Simulation summary

| formula | symmetry | method | shear modulus [GPa] | Young's modulus [GPa] |
|---|---|---|---|---|
| BeMn3O4 (beryllium manganese oxide) | P-43m | r²SCAN+U | 44 | 119 |
| Ni2Pd6Te | Cmmm | PBEsol | 55 | 149 |
| Cs2CoO3 (cesium cobalt oxide) | Cmce | r²SCAN | 15 | 38 |
| Ti3Ni2Al | Fd-3m | r²SCAN | 63.6 | 168 |